Relaxed structures from a DFT study of these cases:
- MoF6 adsorbed on a full inhibitor layer of trimethoxy(propyl)silane (bound by Si(nPr)(OMe)3 → SiC5H13O2* + CH2O* + ½ H2; 2.0 per nm²) on bare Mo(110)
- the reaction MoF6 → MoF4* + F* + F* at a full inhibitor layer of trimethoxy(propyl)silane (bound by Si(nPr)(OMe)3 → SiC5H13O2* + CH2O* + ½ H2; 2.0 per nm²) on bare Mo(110)
- the reaction MoF6 → MoF6* (between the inhibitors) at a full inhibitor layer of trimethoxy(propyl)silane (bound by Si(nPr)(OMe)3 → SiC5H13O2* + CH2O* + ½ H2; 2.0 per nm²) on bare Mo(110)
- MoF6 adsorbed on a full inhibitor layer of trimethoxy(propyl)silane (bound by Si(nPr)(OMe)3 → SiC5H13O2* + CH2O* + ½ H2; 2.0 per nm²), less one molecule per cell, on bare Mo(110)
- the reaction MoF6 → MoF4* + F* + F* at a full inhibitor layer of trimethoxy(propyl)silane (bound by Si(nPr)(OMe)3 → SiC5H13O2* + CH2O* + ½ H2; 2.0 per nm²), less one molecule per cell, on bare Mo(110)

They can include metastable forms and reference structures, such as a clean host or a free molecule. Learned potentials proposed many of the starting structures, and made any amorphous part.

A slab (C18F6H45Mo89O9Si3), relaxed in r2SCAN+rVV10 with the first 44 atoms held:
170
Lattice="12.9631 0 0 -6.1003 11.8623 0 0 0 27.5" pbc="T T F"
Mo 6.482 0 6
Mo 9.15 0.539 6
Mo 11.819 1.078 6
Mo 1.525 1.618 6
Mo 4.194 2.157 6
Mo 6.863 2.696 6
Mo 9.532 3.235 6
Mo -0.762 3.774 6
Mo 1.906 4.314 6
Mo 4.575 4.853 6
Mo 7.244 5.392 6
Mo -3.05 5.931 6
Mo -0.381 6.47 6
Mo 2.288 7.01 6
Mo 4.957 7.549 6
Mo 7.625 8.088 6
Mo -2.669 8.627 6
Mo 0 9.166 6
Mo 2.669 9.706 6
Mo 5.338 10.245 6
Mo -4.957 10.784 6
Mo -2.288 11.323 6
Mo 0 0 8.223
Mo 2.669 0.539 8.223
Mo 5.338 1.078 8.223
Mo 8.007 1.618 8.223
Mo 10.676 2.157 8.223
Mo 0.381 2.696 8.223
Mo 3.05 3.235 8.223
Mo 5.719 3.774 8.223
Mo 8.388 4.314 8.223
Mo -1.906 4.853 8.223
Mo 0.763 5.392 8.223
Mo 3.431 5.931 8.223
Mo 6.1 6.47 8.223
Mo 8.769 7.01 8.223
Mo -1.525 7.549 8.223
Mo 1.144 8.088 8.223
Mo 3.813 8.627 8.223
Mo 6.482 9.166 8.223
Mo -3.813 9.706 8.223
Mo -1.144 10.245 8.223
Mo 1.525 10.784 8.223
Mo 4.194 11.323 8.223
Mo -0.782 3.77 10.433
Mo 7.217 5.404 10.427
Mo -0.384 6.46 10.401
Mo 2.299 7.01 10.422
Mo 4.963 7.549 10.443
Mo 7.631 8.082 10.445
Mo 2.67 9.716 10.409
Mo -2.249 11.297 10.424
Mo 6.486 0.003 10.47
Mo 9.153 0.551 10.49
Mo 11.817 1.088 10.459
Mo 1.529 1.615 10.46
Mo 4.178 2.158 10.506
Mo 6.869 2.714 10.462
Mo 9.534 3.221 10.473
Mo 1.905 4.307 10.472
Mo 4.568 4.836 10.486
Mo 9.905 5.936 10.472
Mo -2.657 8.612 10.469
Mo 0.03 9.164 10.456
Mo 5.329 10.25 10.451
Mo -4.957 10.761 10.472
Mo 0.762 5.428 12.522
Mo 6.146 6.472 12.533
Mo 1.144 8.096 12.538
Mo -3.919 9.69 12.546
Mo 12.901 0.023 12.617
Mo 2.665 0.447 12.625
Mo 5.393 1.14 12.572
Mo 8.403 4.346 12.609
Mo -1.84 4.882 12.596
Mo -1.525 7.601 12.635
Mo 3.868 8.639 12.591
Mo 4.17 11.324 12.611
Mo 7.987 1.619 12.739
Mo 10.632 2.173 12.689
Mo 0.353 2.721 12.66
Mo 5.762 3.809 12.707
Mo 3.472 5.935 12.671
Mo 8.774 6.983 12.68
Mo 6.469 9.129 12.7
Mo -1.091 10.086 12.749
Mo 1.552 10.779 12.665
Mo 3.024 3.204 12.779
F -1.75 11.788 13.961
O -2.775 7.528 14.284
O 3.172 4.868 14.376
C 2.02 5.645 14.418
C 1.291 9.447 14.443
O 0.331 10.445 14.366
C -2.126 8.778 14.538
F -3.967 11.135 14.485
Mo 1.313 1.237 14.607
H 1.111 5.012 14.593
H 0.831 8.426 14.607
F 6.587 11.818 14.727
F 0.379 3.023 14.83
Si 9.621 4.081 14.819
O -1.894 5.004 14.797
Si 6.099 1.962 14.862
F 2.951 2.413 14.851
O 10.374 2.531 14.894
O 6.403 9.011 14.873
H -2.836 9.55 14.851
O 7.773 1.684 15.022
O 5.944 3.641 14.979
Si 4.689 9.02 14.997
H 2.074 6.418 15.184
H 2.024 9.648 15.224
H -1.394 8.647 15.343
H -0.602 6.455 15.432
H 9.218 0.322 15.536
H 8.255 8.467 15.558
H 4.194 6.747 15.72
C -1.13 5.591 15.842
O 4.336 10.449 15.785
C 8.27 0.679 15.919
H 11.514 1.156 15.903
H 5.453 5.393 15.889
C 7.399 9.049 15.901
H 1.472 11.707 15.983
C 11.042 2.11 16.099
C 5.397 4.334 16.107
H 7.574 5.999 16.057
H 7.692 10.08 16.09
H 5.243 0.105 16.176
H -0.404 4.872 16.226
H 4.228 1.498 16.303
H 4.359 4.044 16.263
C 4.301 7.675 16.286
C 5.272 1.181 16.358
H -1.162 2.833 16.388
F 1.354 0.966 16.547
C 8.931 4.396 16.547
H 9.156 6.544 16.51
H -1.787 5.926 16.645
H 2.168 7.96 16.551
H 8.151 3.653 16.746
C 8.387 5.808 16.765
H 6.998 8.596 16.809
H 8.394 1.124 16.908
H 10.308 2.006 16.897
H 5.177 7.522 16.932
H 5.995 4.113 16.991
H 5.836 11.251 16.98
C 4.874 10.741 17.071
C 3.062 7.841 17.171
H 9.729 4.199 17.275
H 2.752 5.722 17.525
H 4.174 11.39 17.603
H 5.015 9.833 17.665
C 5.828 1.474 17.77
H 6.549 2.299 17.771
H 3.128 8.76 17.76
H 6.391 0.605 18.123
C 2.865 6.646 18.099
C 7.92 6.034 18.198
H 7.538 7.045 18.351
H 4.172 2.692 18.462
H 7.127 5.333 18.472
H 1.98 6.762 18.729
H 3.983 0.978 18.787
C 4.712 1.79 18.759
H 3.73 6.52 18.756
H 8.743 5.883 18.901
H 5.101 1.942 19.769

A slab (C18F6H45Mo89O9Si3, net moment 0.9 μB), relaxed in r2SCAN+rVV10 with the first 44 atoms held:
170
Lattice="12.9631 0 0 -6.1003 11.8623 0 0 0 27.5" pbc="T T F"
Mo 6.482 0 6
Mo 9.15 0.539 6
Mo 11.819 1.078 6
Mo 1.525 1.618 6
Mo 4.194 2.157 6
Mo 6.863 2.696 6
Mo 9.532 3.235 6
Mo -0.762 3.774 6
Mo 1.906 4.314 6
Mo 4.575 4.853 6
Mo 7.244 5.392 6
Mo -3.05 5.931 6
Mo -0.381 6.47 6
Mo 2.288 7.01 6
Mo 4.957 7.549 6
Mo 7.625 8.088 6
Mo -2.669 8.627 6
Mo 0 9.166 6
Mo 2.669 9.706 6
Mo 5.338 10.245 6
Mo -4.957 10.784 6
Mo -2.288 11.323 6
Mo 0 0 8.223
Mo 2.669 0.539 8.223
Mo 5.338 1.078 8.223
Mo 8.007 1.618 8.223
Mo 10.676 2.157 8.223
Mo 0.381 2.696 8.223
Mo 3.05 3.235 8.223
Mo 5.719 3.774 8.223
Mo 8.388 4.314 8.223
Mo -1.906 4.853 8.223
Mo 0.763 5.392 8.223
Mo 3.431 5.931 8.223
Mo 6.1 6.47 8.223
Mo 8.769 7.01 8.223
Mo -1.525 7.549 8.223
Mo 1.144 8.088 8.223
Mo 3.813 8.627 8.223
Mo 6.482 9.166 8.223
Mo -3.813 9.706 8.223
Mo -1.144 10.245 8.223
Mo 1.525 10.784 8.223
Mo 4.194 11.323 8.223
Mo -0.78 3.768 10.436
Mo 7.218 5.405 10.427
Mo -0.384 6.461 10.402
Mo 2.298 7.011 10.422
Mo 4.963 7.549 10.444
Mo 7.631 8.081 10.445
Mo 2.669 9.717 10.41
Mo -2.253 11.302 10.427
Mo 6.485 0.004 10.47
Mo 9.154 0.552 10.49
Mo 11.819 1.086 10.458
Mo 1.53 1.614 10.458
Mo 4.178 2.161 10.505
Mo 6.869 2.716 10.462
Mo 9.535 3.221 10.472
Mo 1.906 4.308 10.471
Mo 4.568 4.838 10.486
Mo 9.907 5.935 10.473
Mo -2.658 8.613 10.47
Mo 0.028 9.167 10.456
Mo 5.329 10.25 10.452
Mo -4.958 10.758 10.467
Mo 0.765 5.424 12.523
Mo 6.147 6.471 12.535
Mo 1.144 8.097 12.537
Mo -3.919 9.691 12.544
Mo 12.909 0.031 12.612
Mo 2.662 0.449 12.61
Mo 5.389 1.141 12.571
Mo 8.407 4.346 12.612
Mo -1.841 4.881 12.596
Mo -1.526 7.603 12.636
Mo 3.869 8.637 12.592
Mo 4.171 11.324 12.609
Mo 7.991 1.618 12.737
Mo 10.639 2.176 12.686
Mo 0.361 2.726 12.658
Mo 5.765 3.808 12.703
Mo 3.473 5.938 12.67
Mo 8.775 6.983 12.682
Mo 6.468 9.125 12.7
Mo 1.555 10.781 12.666
Mo 3.021 3.202 12.783
Mo -1.095 10.088 12.751
F -1.754 11.793 13.96
O -2.772 7.523 14.286
O 3.178 4.87 14.374
C 2.021 5.641 14.419
C 1.29 9.447 14.442
O 0.331 10.446 14.363
C -2.127 8.775 14.539
F -3.954 11.135 14.506
H 1.116 5.004 14.594
H 0.83 8.427 14.606
Mo 1.334 1.231 14.657
F 6.59 11.826 14.723
F 0.355 3.001 14.821
Si 9.627 4.08 14.821
O -1.889 5.004 14.798
Si 6.104 1.964 14.86
F 2.965 2.422 14.873
O 10.378 2.529 14.894
O 6.408 9.023 14.875
H -2.84 9.545 14.851
O 7.778 1.684 15.019
O 5.952 3.643 14.978
Si 4.694 9.019 14.996
H 2.072 6.414 15.186
H 2.023 9.647 15.223
H -1.395 8.647 15.344
H -0.594 6.452 15.433
H 9.217 0.316 15.529
H 8.255 8.461 15.558
H 4.199 6.745 15.711
C -1.122 5.588 15.842
O 4.331 10.445 15.783
C 8.271 0.674 15.913
H 11.514 1.155 15.907
H 5.464 5.397 15.885
C 7.403 9.047 15.903
H 1.47 11.704 15.973
C 11.039 2.106 16.103
C 5.407 4.338 16.105
H 7.583 5.999 16.058
H 7.704 10.075 16.098
H 5.248 0.107 16.179
H -0.395 4.867 16.223
H 4.236 1.504 16.305
H 4.368 4.051 16.262
C 4.31 7.669 16.282
C 5.279 1.184 16.358
H -1.17 2.83 16.401
H 9.166 6.544 16.511
F 1.35 0.955 16.593
C 8.938 4.396 16.55
H -1.777 5.921 16.648
H 2.18 7.97 16.554
H 8.158 3.654 16.75
C 8.396 5.808 16.766
H 6.998 8.593 16.808
H 8.396 1.115 16.904
H 10.3 1.998 16.895
H 5.188 7.511 16.925
H 6.004 4.118 16.989
H 5.834 11.25 16.974
C 4.873 10.739 17.067
C 3.074 7.831 17.171
H 9.736 4.199 17.278
H 2.734 5.711 17.486
H 4.174 11.388 17.6
H 5.015 9.832 17.662
C 5.839 1.481 17.769
H 6.567 2.3 17.764
H 3.149 8.739 17.776
H 6.395 0.61 18.126
C 2.866 6.622 18.078
C 7.929 6.036 18.199
H 7.541 7.047 18.349
H 4.189 2.712 18.45
H 7.14 5.332 18.476
H 3.733 6.469 18.726
H 1.987 6.739 18.716
H 3.995 1.002 18.796
C 4.727 1.811 18.757
H 8.753 5.893 18.903
H 5.117 1.975 19.764

A slab (C12F6H30Mo89O6Si2), relaxed in r2SCAN+rVV10 with the first 44 atoms held:
145
Lattice="12.9631 0 0 -6.1003 11.8623 0 0 0 25" pbc="T T F"
Mo 6.482 0 6
Mo 9.15 0.539 6
Mo 11.819 1.078 6
Mo 1.525 1.618 6
Mo 4.194 2.157 6
Mo 6.863 2.696 6
Mo 9.532 3.235 6
Mo -0.762 3.774 6
Mo 1.906 4.314 6
Mo 4.575 4.853 6
Mo 7.244 5.392 6
Mo -3.05 5.931 6
Mo -0.381 6.47 6
Mo 2.288 7.01 6
Mo 4.957 7.549 6
Mo 7.625 8.088 6
Mo -2.669 8.627 6
Mo 0 9.166 6
Mo 2.669 9.706 6
Mo 5.338 10.245 6
Mo -4.957 10.784 6
Mo -2.288 11.323 6
Mo 0 0 8.223
Mo 2.669 0.539 8.223
Mo 5.338 1.078 8.223
Mo 8.007 1.618 8.223
Mo 10.676 2.157 8.223
Mo 0.381 2.696 8.223
Mo 3.05 3.235 8.223
Mo 5.719 3.774 8.223
Mo 8.388 4.314 8.223
Mo -1.906 4.853 8.223
Mo 0.763 5.392 8.223
Mo 3.431 5.931 8.223
Mo 6.1 6.47 8.223
Mo 8.769 7.01 8.223
Mo -1.525 7.549 8.223
Mo 1.144 8.088 8.223
Mo 3.813 8.627 8.223
Mo 6.482 9.166 8.223
Mo -3.813 9.706 8.223
Mo -1.144 10.245 8.223
Mo 1.525 10.784 8.223
Mo 4.194 11.323 8.223
Mo 4.189 2.172 10.411
Mo 1.901 4.315 10.447
Mo 7.202 5.383 10.418
Mo -0.406 6.498 10.429
Mo 2.321 7.003 10.432
Mo 7.663 8.051 10.412
Mo -2.317 11.321 10.427
Mo 0.418 11.843 10.449
Mo 9.152 0.561 10.477
Mo 11.817 1.058 10.492
Mo 1.504 1.607 10.456
Mo 6.871 2.706 10.473
Mo 9.538 3.218 10.485
Mo -0.77 3.757 10.469
Mo 4.588 4.86 10.489
Mo -3.049 5.926 10.474
Mo 4.954 7.548 10.472
Mo -2.665 8.644 10.463
Mo -0.004 9.177 10.451
Mo 2.683 9.708 10.488
Mo 5.32 10.26 10.459
Mo -4.955 10.784 10.47
Mo 5.278 1.11 12.466
Mo 0.711 5.409 12.547
Mo 8.794 6.973 12.519
Mo 6.513 9.123 12.474
Mo 2.662 0.527 12.601
Mo 0.41 2.712 12.635
Mo 3.041 3.203 12.578
Mo 8.385 4.296 12.597
Mo 3.448 5.912 12.644
Mo -1.483 7.63 12.629
Mo 1.143 8.029 12.565
Mo -3.785 9.745 12.648
Mo -1.194 10.261 12.646
Mo 1.512 10.828 12.614
Mo 0.047 0.059 12.698
Mo 10.659 2.161 12.689
Mo 5.789 3.844 12.741
Mo -1.869 4.935 12.658
Mo 6.047 6.457 12.716
Mo 3.768 8.59 12.671
Mo 4.172 11.312 12.693
Mo 7.964 1.592 12.755
O 2.835 4.46 14.22
C 1.435 4.163 14.307
C -0.073 8.831 14.335
F 7.891 9.159 14.339
O 0.153 10.237 14.251
H 0.91 5.124 14.612
F 6.105 7.413 14.642
H 0.93 8.33 14.582
Mo 5.704 9.597 14.7
Si 5.817 1.79 14.781
Si 9.578 3.99 14.81
F 3.942 8.668 14.838
F 4.342 11.087 14.818
F 6.753 11.349 14.796
O 10.366 2.453 14.889
O 5.662 3.487 14.937
O -1.896 4.903 14.897
H 3.199 0.4 15.03
O 7.498 1.543 15.037
H 1.234 3.475 15.139
H -0.698 8.602 15.202
H -2.204 6.906 15.365
H 11.689 1.132 15.747
C -1.639 6.033 15.72
H -0.572 6.256 15.666
H 5.061 5.266 15.774
H 7.246 5.692 15.778
H 2.946 1.913 15.886
C 11.291 2.124 15.943
H 1.563 11.501 15.878
C 8.025 0.656 16.04
H 9.106 0.665 15.955
C 3.375 0.91 15.999
H -0.863 2.858 15.963
H 8.748 6.49 16.035
C 5.121 4.215 16.051
C 4.888 0.998 16.219
H 4.124 3.847 16.289
H -0.812 11.845 16.327
C 8.777 4.353 16.473
C 8.091 5.726 16.465
F 6.279 9.259 16.524
H 8.046 3.567 16.69
H 1.571 0.054 16.847
H -1.917 5.82 16.754
H 10.763 2.135 16.899
H 5.785 4.097 16.909
H 7.72 1.008 17.028
C 2.635 0.134 17.078
H 5.103 1.524 17.158
H -3.072 10.98 17.157
H 9.533 4.299 17.268
C 7.635 6.203 17.836
H 7.113 7.158 17.752
H 2.746 0.613 18.054
H 6.963 5.48 18.307
H 8.488 6.335 18.509

A slab (C12F6H30Mo89O6Si2), relaxed in r2SCAN+rVV10 with the first 44 atoms held:
145
Lattice="12.9631 0 0 -6.1003 11.8623 0 0 0 25" pbc="T T F"
Mo 6.482 0 6
Mo 9.15 0.539 6
Mo 11.819 1.078 6
Mo 1.525 1.618 6
Mo 4.194 2.157 6
Mo 6.863 2.696 6
Mo 9.532 3.235 6
Mo -0.762 3.774 6
Mo 1.906 4.314 6
Mo 4.575 4.853 6
Mo 7.244 5.392 6
Mo -3.05 5.931 6
Mo -0.381 6.47 6
Mo 2.288 7.01 6
Mo 4.957 7.549 6
Mo 7.625 8.088 6
Mo -2.669 8.627 6
Mo 0 9.166 6
Mo 2.669 9.706 6
Mo 5.338 10.245 6
Mo -4.957 10.784 6
Mo -2.288 11.323 6
Mo 0 0 8.223
Mo 2.669 0.539 8.223
Mo 5.338 1.078 8.223
Mo 8.007 1.618 8.223
Mo 10.676 2.157 8.223
Mo 0.381 2.696 8.223
Mo 3.05 3.235 8.223
Mo 5.719 3.774 8.223
Mo 8.388 4.314 8.223
Mo -1.906 4.853 8.223
Mo 0.763 5.392 8.223
Mo 3.431 5.931 8.223
Mo 6.1 6.47 8.223
Mo 8.769 7.01 8.223
Mo -1.525 7.549 8.223
Mo 1.144 8.088 8.223
Mo 3.813 8.627 8.223
Mo 6.482 9.166 8.223
Mo -3.813 9.706 8.223
Mo -1.144 10.245 8.223
Mo 1.525 10.784 8.223
Mo 4.194 11.323 8.223
Mo 1.515 1.61 10.45
Mo 4.181 2.169 10.413
Mo 7.204 5.394 10.441
Mo -3.042 5.915 10.449
Mo -0.398 6.489 10.41
Mo 7.67 8.057 10.432
Mo 5.332 10.26 10.435
Mo 0.4 11.849 10.439
Mo 9.13 0.556 10.485
Mo 11.807 1.072 10.472
Mo 6.86 2.7 10.456
Mo 9.534 3.219 10.483
Mo -0.759 3.755 10.465
Mo 1.903 4.327 10.454
Mo 4.568 4.855 10.471
Mo 2.309 7.017 10.466
Mo 4.956 7.556 10.473
Mo -2.663 8.64 10.458
Mo 0.015 9.188 10.47
Mo 2.711 9.712 10.481
Mo -4.951 10.778 10.47
Mo -2.311 11.306 10.456
Mo 5.282 1.111 12.466
Mo -1.547 7.58 12.549
Mo 6.514 9.145 12.534
Mo 2.675 0.545 12.607
Mo 0.42 2.748 12.628
Mo 3.039 3.209 12.586
Mo 8.424 4.226 12.574
Mo 0.704 5.431 12.555
Mo 6.094 6.376 12.624
Mo 8.792 7.002 12.56
Mo 1.129 8.079 12.572
Mo 0.013 0.077 12.663
Mo 10.682 2.189 12.674
Mo 5.762 3.79 12.704
Mo -1.884 4.931 12.66
Mo 3.496 5.925 12.658
Mo 3.888 8.612 12.705
Mo -3.801 9.749 12.681
Mo -1.184 10.189 12.679
Mo 1.476 10.812 12.669
Mo 4.184 11.371 12.691
Mo 7.963 1.601 12.752
O 2.871 4.477 14.224
F 7.423 6.756 14.205
C 1.472 4.184 14.307
F 7.698 9.334 14.386
C 1.221 9.477 14.444
O 0.255 10.479 14.362
H 0.948 5.154 14.597
H 0.769 8.453 14.616
Mo 5.661 10.181 14.599
Si 5.806 1.807 14.787
Si 9.588 4.004 14.832
F 4.171 8.725 14.795
F 3.989 11.299 14.838
F -6.007 11.751 14.777
O 10.375 2.467 14.889
O 5.677 3.511 14.916
O -1.894 4.932 14.894
H 3.153 0.42 15.047
O 7.469 1.533 15.058
H 1.267 3.518 15.154
H 1.982 9.668 15.203
H -2.231 6.933 15.384
H -0.577 6.323 15.616
H -0.678 2.62 15.696
H 5.104 5.308 15.726
C -1.635 6.071 15.713
H 2.908 1.97 15.842
H 11.462 1.061 15.926
C 11.33 2.137 15.914
C 3.33 0.97 15.994
C 5.157 4.261 16.022
C 7.972 0.834 16.208
H 9.05 0.93 16.219
C 4.841 1.055 16.221
H 7.32 5.753 16.221
H 1.603 11.642 16.153
H 4.157 3.912 16.278
H 5.238 0.042 16.357
F 5.924 9.941 16.499
C 8.851 4.275 16.551
H 8.853 6.454 16.57
H 8.12 3.475 16.706
H -1.865 5.84 16.755
H 1.521 0.161 16.882
H 10.962 2.476 16.883
H 5.828 4.15 16.876
C 8.198 5.627 16.85
C 2.586 0.243 17.105
H 7.545 1.272 17.113
H 5.047 1.602 17.151
H -3.125 11.092 17.224
H 9.653 4.089 17.28
H 2.706 0.761 18.06
C 7.819 5.77 18.319
H 7.315 6.719 18.504
H 7.152 4.963 18.638
H 8.704 5.726 18.96

A slab (C12H30Mo88O6Si2), relaxed in r2SCAN+rVV10 with the first 44 atoms held:
138
Lattice="12.9631 0 0 -6.1003 11.8623 0 0 0 27.5" pbc="T T F"
Mo 6.482 0 6
Mo 9.15 0.539 6
Mo 11.819 1.078 6
Mo 1.525 1.618 6
Mo 4.194 2.157 6
Mo 6.863 2.696 6
Mo 9.532 3.235 6
Mo -0.762 3.774 6
Mo 1.906 4.314 6
Mo 4.575 4.853 6
Mo 7.244 5.392 6
Mo -3.05 5.931 6
Mo -0.381 6.47 6
Mo 2.288 7.01 6
Mo 4.957 7.549 6
Mo 7.625 8.088 6
Mo -2.669 8.627 6
Mo 0 9.166 6
Mo 2.669 9.706 6
Mo 5.338 10.245 6
Mo -4.957 10.784 6
Mo -2.288 11.323 6
Mo 0 0 8.223
Mo 2.669 0.539 8.223
Mo 5.338 1.078 8.223
Mo 8.007 1.618 8.223
Mo 10.676 2.157 8.223
Mo 0.381 2.696 8.223
Mo 3.05 3.235 8.223
Mo 5.719 3.774 8.223
Mo 8.388 4.314 8.223
Mo -1.906 4.853 8.223
Mo 0.763 5.392 8.223
Mo 3.431 5.931 8.223
Mo 6.1 6.47 8.223
Mo 8.769 7.01 8.223
Mo -1.525 7.549 8.223
Mo 1.144 8.088 8.223
Mo 3.813 8.627 8.223
Mo 6.482 9.166 8.223
Mo -3.813 9.706 8.223
Mo -1.144 10.245 8.223
Mo 1.525 10.784 8.223
Mo 4.194 11.323 8.223
Mo 4.195 2.168 10.414
Mo 7.209 5.4 10.43
Mo -0.402 6.496 10.429
Mo 2.318 6.993 10.437
Mo -2.314 11.326 10.43
Mo 0.413 11.842 10.448
Mo 9.158 0.55 10.478
Mo 11.827 1.073 10.464
Mo 1.515 1.614 10.457
Mo 6.875 2.7 10.476
Mo 9.541 3.223 10.483
Mo -0.768 3.763 10.471
Mo 1.906 4.312 10.453
Mo 4.579 4.846 10.481
Mo -3.053 5.936 10.462
Mo 4.948 7.552 10.467
Mo 7.635 8.094 10.458
Mo -2.674 8.634 10.463
Mo -0.006 9.175 10.453
Mo 2.672 9.695 10.472
Mo 5.331 10.245 10.465
Mo -4.965 10.78 10.467
Mo 5.284 1.098 12.491
Mo 0.725 5.412 12.547
Mo 2.665 0.524 12.604
Mo 0.419 2.711 12.639
Mo 3.041 3.199 12.592
Mo 8.401 4.315 12.608
Mo 6.103 6.462 12.581
Mo 8.775 7.031 12.595
Mo -1.489 7.639 12.64
Mo 1.176 8.03 12.584
Mo 3.818 8.611 12.605
Mo 6.475 9.153 12.607
Mo -3.816 9.703 12.606
Mo -1.178 10.269 12.646
Mo 1.529 10.8 12.634
Mo 4.198 11.298 12.589
Mo -6.084 11.86 12.587
Mo 7.982 1.571 12.743
Mo 10.68 2.14 12.693
Mo 5.789 3.807 12.725
Mo -1.87 4.945 12.653
Mo 3.472 5.913 12.663
O 2.862 4.441 14.246
C 1.462 4.15 14.306
C -0.094 8.804 14.336
O 0.14 10.211 14.266
H 0.933 5.119 14.589
H 0.908 8.303 14.594
Si 5.891 1.765 14.792
Si 9.606 3.974 14.8
O 10.381 2.425 14.888
O 5.745 3.468 14.945
O -1.861 4.868 14.908
O 7.59 1.525 15.017
H 1.239 3.477 15.144
H -0.726 8.572 15.197
H 3.279 0.335 15.297
H -2.188 6.856 15.418
H 9.192 0.44 15.685
H 11.646 1.044 15.716
H 5.086 5.233 15.746
C -1.604 5.985 15.745
H -0.542 6.227 15.673
H 1.533 11.468 15.837
C 8.14 0.568 15.933
C 11.298 2.057 15.923
H -0.811 2.739 15.929
H 7.308 5.702 15.9
H 3.102 1.941 15.962
C 5.172 4.188 16.041
C 3.52 0.95 16.177
C 5.043 1.025 16.307
H 4.177 3.807 16.27
H 8.824 6.449 16.254
H 5.436 0.01 16.435
C 8.816 4.286 16.488
C 8.148 5.66 16.598
H 8.079 3.496 16.666
H -1.854 5.747 16.782
H 10.792 2.091 16.891
H 5.823 4.095 16.911
H 8.039 0.946 16.955
H 5.325 1.589 17.207
H 1.756 0.283 17.252
H 9.583 4.175 17.267
C 2.837 0.354 17.4
H -2.888 11.21 17.599
C 7.69 5.992 18.013
H 7.172 6.953 18.047
H 3.02 0.959 18.291
H 7.013 5.229 18.404
H 8.543 6.046 18.696

A slab (C12F6H30Mo89O6Si2, net moment 1 μB), relaxed in r2SCAN+rVV10 with the first 44 atoms held:
145
Lattice="12.9631 0 0 -6.1003 11.8623 0 0 0 25" pbc="T T F"
Mo 6.482 0 6
Mo 9.15 0.539 6
Mo 11.819 1.078 6
Mo 1.525 1.618 6
Mo 4.194 2.157 6
Mo 6.863 2.696 6
Mo 9.532 3.235 6
Mo -0.762 3.774 6
Mo 1.906 4.314 6
Mo 4.575 4.853 6
Mo 7.244 5.392 6
Mo -3.05 5.931 6
Mo -0.381 6.47 6
Mo 2.288 7.01 6
Mo 4.957 7.549 6
Mo 7.625 8.088 6
Mo -2.669 8.627 6
Mo 0 9.166 6
Mo 2.669 9.706 6
Mo 5.338 10.245 6
Mo -4.957 10.784 6
Mo -2.288 11.323 6
Mo 0 0 8.223
Mo 2.669 0.539 8.223
Mo 5.338 1.078 8.223
Mo 8.007 1.618 8.223
Mo 10.676 2.157 8.223
Mo 0.381 2.696 8.223
Mo 3.05 3.235 8.223
Mo 5.719 3.774 8.223
Mo 8.388 4.314 8.223
Mo -1.906 4.853 8.223
Mo 0.763 5.392 8.223
Mo 3.431 5.931 8.223
Mo 6.1 6.47 8.223
Mo 8.769 7.01 8.223
Mo -1.525 7.549 8.223
Mo 1.144 8.088 8.223
Mo 3.813 8.627 8.223
Mo 6.482 9.166 8.223
Mo -3.813 9.706 8.223
Mo -1.144 10.245 8.223
Mo 1.525 10.784 8.223
Mo 4.194 11.323 8.223
Mo 4.183 2.169 10.413
Mo 7.205 5.394 10.439
Mo -0.398 6.49 10.41
Mo 7.667 8.059 10.431
Mo 5.332 10.261 10.438
Mo 0.399 11.849 10.438
Mo 9.131 0.555 10.487
Mo 11.81 1.068 10.473
Mo 1.514 1.61 10.452
Mo 6.86 2.699 10.455
Mo 9.534 3.218 10.485
Mo -0.76 3.755 10.467
Mo 1.903 4.326 10.454
Mo 4.568 4.854 10.47
Mo -3.043 5.916 10.45
Mo 2.31 7.017 10.469
Mo 4.954 7.556 10.47
Mo -2.662 8.639 10.459
Mo 0.014 9.187 10.471
Mo 2.709 9.71 10.478
Mo -4.949 10.78 10.464
Mo -2.311 11.306 10.457
Mo 5.283 1.112 12.469
Mo 6.515 9.152 12.526
Mo 2.673 0.543 12.603
Mo 0.42 2.748 12.63
Mo 3.041 3.21 12.587
Mo 8.424 4.228 12.575
Mo 0.704 5.432 12.555
Mo 6.092 6.381 12.617
Mo 8.789 7.007 12.56
Mo -1.548 7.579 12.551
Mo 1.128 8.082 12.573
Mo 0.017 0.067 12.664
Mo 10.685 2.186 12.674
Mo 5.761 3.789 12.702
Mo -1.883 4.932 12.659
Mo 3.495 5.924 12.655
Mo 3.901 8.619 12.711
Mo -3.804 9.746 12.678
Mo -1.186 10.194 12.678
Mo 1.481 10.807 12.672
Mo 4.167 11.37 12.687
Mo 7.963 1.602 12.75
O 2.871 4.477 14.225
F 7.415 6.745 14.202
C 1.472 4.183 14.306
F 7.668 9.307 14.405
C 1.215 9.476 14.447
O 0.254 10.483 14.362
H 0.947 5.153 14.596
H 0.756 8.454 14.617
Mo 5.661 10.162 14.654
Si 5.811 1.815 14.787
Si 9.589 4.008 14.832
F 4.172 8.71 14.82
F 4.025 11.329 14.836
F -6.037 11.76 14.787
O 10.377 2.472 14.892
O 5.686 3.519 14.915
O -1.894 4.935 14.894
H 3.153 0.435 15.055
O 7.474 1.537 15.059
H 1.267 3.517 15.153
H 1.972 9.663 15.211
H -2.236 6.933 15.389
H -0.578 6.331 15.606
H -0.675 2.641 15.694
H 5.114 5.319 15.72
C -1.633 6.074 15.711
H 2.917 1.991 15.841
H 11.474 1.079 15.938
C 11.336 2.155 15.917
C 3.334 0.988 15.998
C 5.165 4.272 16.019
H 1.61 11.642 16.147
C 7.976 0.835 16.207
H 9.054 0.935 16.221
C 4.846 1.067 16.223
H 7.329 5.768 16.221
H 4.164 3.926 16.273
H 5.239 0.053 16.361
C 8.85 4.279 16.55
H 8.864 6.458 16.586
F 5.925 9.93 16.554
H 8.113 3.482 16.701
H -1.853 5.84 16.755
H 1.521 0.197 16.894
H 10.968 2.499 16.885
H 5.834 4.163 16.873
C 8.201 5.632 16.856
C 2.587 0.274 17.115
H 7.546 1.267 17.114
H 5.055 1.615 17.152
H -3.129 11.121 17.241
H 9.648 4.087 17.281
H 2.711 0.798 18.067
C 7.814 5.767 18.323
H 7.314 6.718 18.513
H 7.139 4.963 18.63
H 8.694 5.711 18.97
